reaction Mo((CH3)3CN)2(N(CH3)2)2* → Mo(CH3C(CH2)(CH3)N)((CH3)3CN)(N(CH3)2)2* + H* on Si-terminated Mo3Si(110) | r2SCAN+rVV10//rev-vdW-DF2 (remark: this method puts whole depositions too far uphill) | reaction energy (each species adsorbed separately): 0.00 eV
gas-phase reaction InH2(SiH3) → InH(SiH3) + H | a collision-limit estimate on PBE0-D3(BJ) (remark: not checked against measurements) | log10 of an upper bound on the high-pressure rate constant in s⁻¹ (200 °C): -14.5 | log10 of an upper bound on the high-pressure rate constant in s⁻¹ (300 °C): -9.1 | log10 of an upper bound on the high-pressure rate constant in s⁻¹ (400 °C): -5.3
indium cluster (n = 3) on a bare TiC(100) substrate, adsorption only, no surface reaction | DFT (PBEsol) (remark: the same calculation in r2SCAN+rVV10 missed its lab check) | energy of the heaped or upright form less the flat-lying form: 0.76 eV
bare W(110) surface, Ga atom (bonded to 3 C, and to 3 W of the surface) of intact adsorbed GaMe3, 0.88 nm⁻² coverage | r2SCAN ΔSCF on r2SCAN+rVV10 geometries (remark: not checked against measurements; at best metastable, as a reacted form is lower) | core-level Ga 2p3/2 binding-energy shift (relative to Ga bonded to 3 C in gaseous GaMe3, after adding the adsorbate-free surface's work function): -2.11 eV | initial-state part of the Ga 2p3/2 shift (relative to Ga bonded to 3 C in gaseous GaMe3, after adding the adsorbate-free surface's work function): 0.97 eV | final-state (screening) part of the Ga 2p3/2 shift (relative to Ga bonded to 3 C in gaseous GaMe3, after adding the adsorbate-free surface's work function): -3.08 eV
hydroxylated hexagonal-phase La2O3 (0001) (OH coverage = 10.0 nm⁻²), reaction OH* + NH3 → NH2* + H2O (surface group's replacement), 1.20 nm² supercell | HSE06-D3(BJ)//r2SCAN+rVV10 (remark: not checked against measurements; a higher saddle may lie on the way; a lower path may exist; the path ends above the lowest product, and the step's own rise may be far lower; the product isn't quite the equation's; the saddle covers only a later part of the step) | overall barrier (largest rise from any state to a later one, desorption included): 2.15 eV
elementary step HCHO* → HCO* + H* on the Rh(111) surface precovered by 2.5 Me-amd nm⁻², 1.57 nm² cell, Me-amd: N,N'-dimethylacetamidinate | rev-vdW-DF2 (remark: this method missed its lab check on clean surfaces' barriers; any barrier to entering the layer is left out) | energy of the transition state relative to the gas-phase reactant: -1.11 eV
a 6-atom Fe cluster on bare GaAs(110), lowest form found, unreacted with the surface | HSE06+D3(BJ)//r2SCAN+rVV10 (remark: the same calculation in r2SCAN+rVV10 missed its lab check; a larger cell may hold a lower, longer shape; rests on an intact structure that is metastable against reacting with the surface) | binding energy per atom against isolated adatoms (positive if bound): 0.57 eV | binding energy per atom against free atoms (positive if bound): 2.52 eV
a-Si4O5N2, reaction Si-N + HBr → Si-Br + H-N of one molecule with one Si-N bond, reactant state, molecule at the typical Si–N bond of 1.73 Å, attacked Si: 3 O, 1 N, leaving N: 3 Si at 111°, 117° to the bond | r2SCAN+rVV10 (remark: a learned potential made the glass) | Bader charge of the attacked Si: 3.23 e | Bader charge of the leaving N: -2.32 e | Bader charge of the molecule's Br: -0.20 e | Bader charge of the transferred H: 0.22 e
SiO2/Si(110) interface with a nearby oxygen vacancy, 5.0 Å into the amorphous SiO2 from interface 1, total charge 0, reaction: Si-Si + H2 → Si-H + H-Si | r2SCAN meta-GGA (remark: one path at one site in one model; not checked against measurements) | energy of the initial state relative to the neutral site alone and H2 in the gas: 0.11 eV | energy of the transition state relative to the neutral site alone and H2 in the gas: 2.13 eV | energy of the final state relative to the neutral site alone and H2 in the gas: -0.44 eV
rutile TiO2 (space group P42/mnm), vanadium (V, which isn't a vacancy) on Ti's site, net spin 0 μB at charge +1 and 1 μB at charge 0 | DD-r2SCAN (remark: depends on the cell's size; from an extrapolated curve; such barriers missed their lab check, and real ones can be far lower) | classical capture barrier from the configuration-coordinate curves (electron capture at charge +1): 0.04 eV
bilayer of GaSe-type GaInS2 (S-In-Ga-S from the bottom) on ZrS2 in AbC AbbA stacking, bottom-up stacking notation, uppercase anions, strained into a commensurate 1×1 cell | optB86b-vdW (remark: not checked against measurements) | valence band maximum relative to the vacuum above: -6.166 eV | conduction band minimum relative to the vacuum above: -5.033 eV
P21/c monoclinic phase of Hf0.5Zr0.5O2 with Zn dopants at 3.12% of cation sites and charge-neutralizing O vacancies at 1.56% of sites, 0% biaxial strain relative to the polar phase's (001) plane, lowest-energy orientation for this phase, one Zr16Hf15ZnO63 SQS cell | DFT-LDA (remark: not checked against measurements) | energy relative to the polar Pca21 film: -37.1 meV per formula unit